Crystal & Case & Theory & Remark & Result \\
\hline
low-density amorphous InGaZnO$_4$ (5.53 g/cm³) & O atom (bonded to 1 In, 1 Ga and 2 Zn; 2.67 Å from the defect) at interstitial H (charge +1; as a hydroxyl; nearest metals Zn at 2.4 Å, In at 2.6 Å, In at 2.7 Å, Ga at 2.9 Å and In at 3.4 Å) & LAK on r2SCAN geometries & such values missed their lab check; a learned potential made the glass; includes a lasting rearrangement of the glass & quadrupole coupling C_Q of ¹⁷O 3.43 MHz \\
amorphous In-Ga-Zn oxide (In:Ga:Zn = 4:2:3) & O atom (neighbours Ga at 1.87 Å (which has 4 O), In at 2.13 Å (4 O), In at 2.16 Å (5 O); 2.76 Å from the defect) at an O vacancy (charge 0; the missing O was bonded to 1 In, 1 Ga and 2 Zn; nearest metals Ga at 1.7 Å, Zn at 1.9 Å, Zn at 2.0 Å, In at 2.9 Å and Ga at 3.2 Å) & r2SCAN meta-GGA & such values missed their lab check; a learned potential made the glass; the sign means little, as η is near 1 & quadrupole coupling C_Q of ¹⁷O 4.48 MHz; field-gradient asymmetry η 1 \\
am-Ga$_2$O$_3$ & O atom (bonded to 3 Ga at 1.84 to 1.91 Å), quenched sample no. 4, free of defects & LAK on r2SCAN geometries & such values missed their lab check; a learned potential made the glass & quadrupole coupling C_Q of ¹⁷O 6.85 MHz \\
amorphous In-Zn oxide (In:Zn = 1:3) & O atom (bonded to 4 Zn; 3.53 Å from the defect) at an O vacancy holding two H (charge +2; as one H on metal and a hydroxyl; the missing O was bonded to 1 In and 3 Zn; nearest metals Zn at 1.9 Å, Zn at 1.9 Å, In at 2.4 Å, Zn at 2.5 Å and Zn at 3.0 Å) & r2SCAN meta-GGA & such values missed their lab check; a learned potential made the glass & quadrupole coupling C_Q of ¹⁷O -1.49 MHz; field-gradient asymmetry η 0.77 \\